Computed values

When cleavage of a bond to H in SiHN(C(CH₃)(NCH₃))(CH₃)* forming SiN(C(CH₃)(NCH₃))(CH₃)* and H* on ruthenium (101̄5) is calculated with harmonic transition-state theory on rev-vdW-DF2 (remark: this method missed its lab check on barriers), the log10 of the forward rate constant in s⁻¹ (200 °C) is 13.0, the log10 of the forward rate constant in s⁻¹ (300 °C) is 13.1, the log10 of the forward rate constant in s⁻¹ (400 °C) is 13.1 and the log10 of the backward rate constant in s⁻¹ (300 °C, per site at unit coverages) is 7.3.

We ran harmonic transition-state theory on rev-vdW-DF2 on the surface step NH₃* + I* → NH₂* + HI* on the (321) face of molybdenum (remark: this method missed its lab check on barriers) and found that its log10 of the forward rate constant in s⁻¹ (200 °C, per site at unit coverages) is -1.9, its log10 of the forward rate constant in s⁻¹ (300 °C, per site at unit coverages) is 0.5, its log10 of the forward rate constant in s⁻¹ (400 °C, per site at unit coverages) is 2.3 and its log10 of the backward rate constant in s⁻¹ (300 °C, per site at unit coverages) is 10.2.

We ran harmonic transition-state theory on optB88-vdW//rev-vdW-DF2 on the reaction CH3N(C)CH* → CH3NCH* + C* on Rh(111) (remark: the same calculation in rev-vdW-DF2 missed its lab check on barriers) and found that its log10 of the forward rate constant in s⁻¹ (200 °C) is 4.8, its log10 of the forward rate constant in s⁻¹ (300 °C) is 6.2, its log10 of the forward rate constant in s⁻¹ (400 °C) is 7.2 and its log10 of the backward rate constant in s⁻¹ (300 °C, per site at unit coverages) is 2.2.